Simulation summary

crystal & symmetry & case & functional & result \\
\hline
Sn$_{3}$Si$_{3}$CGe$_{5}$ & No. 156 & - & LDA & heat of formation 0.27 eV/atom \\
MoNiBa$_{2}$Se$_{6}$ & No. 225 & - & PBE & total magnetic moment per atom 0.10 μ_B/atom \\
SnHfO4 & Cmmm & - & LDA & theoretical band gap 2.27 eV \\
In$_{2}$NAs & No. 160 & -3% equibiaxial strain in (11$\bar{2}$0) & PBE & a 3.869 Å; unit cell dimension c 19.42 Å; crystal density 6.129 g/cm³; average nearest-neighbor distance ⟨d$_{NN}$⟩ 2.289 Å; shortest center-to-vertex distance in the N coordination polyhedron 2.161 Å; d$_{max}$ from N to its first coordination shell 2.348 Å \\